Calculated properties

Formula, Space group, Functional, Result
C22H32CdN12O10, P-1, r²SCAN+rVV10, mean Bader atomic volume of cadmium 14.4 Å^3; mean Bader atomic volume of carbon 8.5 Å^3; mean Bader atomic volume of oxygen 17.3 Å^3; mean Bader atomic volume of nitrogen 13.1 Å^3; mean Bader atomic volume of hydrogen 4.5 Å^3
AlMnNaF6, P-31c, r²SCAN+U, mean Bader atomic volume of sodium 7.5 Å^3; mean Bader atomic volume of manganese 10.4 Å^3; mean Bader atomic volume of aluminum 3.0 Å^3; mean Bader atomic volume of fluorine 13.9 Å^3
Rb2ScNp3O12, C2/m, r²SCAN+U, mean Bader atomic volume of rubidium 31.7 Å^3; mean Bader atomic volume of scandium 8.3 Å^3; mean Bader atomic volume of neptunium 13.8 Å^3; mean Bader atomic volume of oxygen 16.9 Å^3
GaMoF6, R-3, r²SCAN+U, mean Bader atomic volume of gallium 6.4 Å^3; mean Bader atomic volume of molybdenum 12.8 Å^3; mean Bader atomic volume of fluorine 13.8 Å^3
MgFeVP4O14, P1, r²SCAN+U, mean Bader atomic volume of magnesium 5.4 Å^3; mean Bader atomic volume of iron 7.7 Å^3; mean Bader atomic volume of vanadium 8.2 Å^3; mean Bader atomic volume of phosphorus 2.8 Å^3; mean Bader atomic volume of oxygen 15.9 Å^3
CuPd3Ba2, R-3m, DFT (r2SCAN), mean Bader atomic volume of barium 23.2 Å^3; mean Bader atomic volume of palladium 21.4 Å^3; mean Bader atomic volume of copper 16.4 Å^3
Al2Ca5P6, Pbam, DFT (r2SCAN), mean Bader atomic volume of calcium 13.6 Å^3; mean Bader atomic volume of aluminum 7.0 Å^3; mean Bader atomic volume of phosphorus 33.9 Å^3
CsZn4B3O9, P2/c, DFT (r2SCAN), mean Bader atomic volume of cesium 33.5 Å^3; mean Bader atomic volume of zinc 10.6 Å^3; mean Bader atomic volume of boron 1.6 Å^3; mean Bader atomic volume of oxygen 15.7 Å^3
K7TaS6O24, R-3, DFT (r2SCAN), mean Bader atomic volume of potassium 20.4 Å^3; mean Bader atomic volume of tantalum 9.0 Å^3; mean Bader atomic volume of sulfur 3.7 Å^3; mean Bader atomic volume of oxygen 17.7 Å^3
Y2CuAl3, P3m1, DFT (r2SCAN), mean Bader atomic volume of yttrium 16.5 Å^3; mean Bader atomic volume of copper 23.4 Å^3; mean Bader atomic volume of aluminum 22.4 Å^3
SrLa2Mn2O7, I4mm, r²SCAN+U, mean Bader atomic volume of strontium 16.2 Å^3; mean Bader atomic volume of lanthanum 18.0 Å^3; mean Bader atomic volume of manganese 7.3 Å^3; mean Bader atomic volume of oxygen 12.6 Å^3
ZnCdO2, Pmn2_1, DFT (r2SCAN), mean Bader atomic volume of cadmium 16.7 Å^3; mean Bader atomic volume of zinc 10.8 Å^3; mean Bader atomic volume of oxygen 13.8 Å^3